DFT results

According to DD-PBE0 on HSE06 geometries, a Mn-on-In substitution (MnIn) in bixbyite indium(III) oxide (charge state 0, S = 2, In site with 6 O neighbors at 2.19 Å on average, approximate C2 symmetry) has a net spin on all the In atoms of 0.03 electrons, a net spin on all the Mn atoms of 3.87 electrons and a net spin on all the O atoms of 0.10 electrons.